compound; symmetry; functional; remark; mixing energy relative to K₅Ca₂P₃ and K₅Sr₂P₃ in the I4/mmm structure [meV/atom]
K₅SrCaP₃; I4̄m2; PBEsol+D3(BJ); doubtful: it includes the strain energy of another functional's geometry; 6.111